First-principles data

Q: What does HSE06 give for D024 TiPd3 [P63/mmc] (r2SCAN structure)?
A: The average Fermi velocity is 5.04 ×10⁵ m/s.

Task: estimate the HSE06 result for Lu3Ir3Ga8 [Immm] (relaxed using the r2SCAN functional, a the shortest axis and c the longest).
Answer: average Fermi velocity 5.00 ×10⁵ m/s

Task: estimate the r2SCAN + spin-orbit coupling result for Ca2Pd2Ge [Fdd2] (structure optimized with r2SCAN, axes chosen so that b > a > c).
Answer: average Fermi velocity 3.84 ×10⁵ m/s

Task: estimate the HSE06 result for LaRh3 [R-3m] (geometry optimized at the r²SCAN level).
Answer: average Fermi velocity 4.55 ×10⁵ m/s

Q: What does HSE06 give for gamma2′-AuCd (r2SCAN cell and atomic positions, with c > a > b)?
A: The average Fermi velocity is 16.8 ×10⁵ m/s.

Task: estimate the LAK result for LuPd2Ge [Pnma] (r2SCAN structure, axes c < b < a).
Answer: average Fermi velocity 4.25 ×10⁵ m/s

Task: estimate the LAK result for Y6Pt13Al4 [Im-3m] (geometry optimized at the r²SCAN level).
Answer: average Fermi velocity 4.83 ×10⁵ m/s

Q: What does LAK give for C40 tantalum digermanide (geometry optimized at the r²SCAN level)?
A: The average Fermi velocity is 5.37 ×10⁵ m/s.

Task: estimate the PBEsol result for Li4RhH5 [I4/mmm] (geometry optimized at the r²SCAN level).
Answer: average Fermi velocity 6.40 ×10⁵ m/s

Q: What does HSE06 give for ZrAs [Fm-3m] (r2SCAN structure) (remark: the lattice has imaginary phonons at 295 K in one or more functionals)?
A: The average Fermi velocity is 9.03 ×10⁵ m/s.

Q: What does r2SCAN + spin-orbit coupling give for Ca3Ag8 [Im-3m] (r2SCAN structure)?
A: The average Fermi velocity is 5.79 ×10⁵ m/s.

Task: estimate the HSE06 result for Mo3S3Br [R-3] (geometry optimized at the r²SCAN level).
Answer: average Fermi velocity 2.32 ×10⁵ m/s